bare Pt(111) vs. a-HfO2 (6.7 OH/nm²), initial uptake of tetrakis(dimethylamido)hafnium after the inhibitor trimethoxy(propyl)silane (100 Pa; a full layer wherever it stays), precursor partial pressure 10 Pa; transition-state theory on r²SCAN+rVV10 (no better than guessing on published processes) (remark: this method missed its lab check on sticking probabilities; first steps on ideal surfaces, not a film's selectivity; one patch of a glass that a learned potential made; the limits are for a further step that takes 1 s or no time; this approach missed its lab check on selectivity; uptake on Pt(111) is rough); log10 uptake-rate ratio, Pt(111) over HfO2, at 150 °C (lower bound): 7.8; upper limit of the log10 uptake-rate ratio Pt(111)/HfO2 at 150 °C: 19.6